DFT results

When Zn<sub>2</sub>HgSe<sub>3</sub> (Imm2, no. 44) is calculated with PET-OMAD-S+D3(BJ) (machine-learned potential), the mean atomic volume is 23 Å³/atom.

When ordered Ba<sub>1.5</sub>Sr<sub>0.5</sub>GeTe<sub>4</sub> (Pm, no. 6) is calculated with SG4, the mean atomic volume is 36 Å³/atom.

When PtPd<sub>3</sub>Sc<sub>2</sub> (R-3m, no. 166) is calculated with HSE06, the mean atomic volume is 17 Å³/atom.

We ran PBEsol on Al2AsSb (P-4m2) (-1% uniaxial strain along [110]) and found that its mean atomic volume is 26 Å³/atom.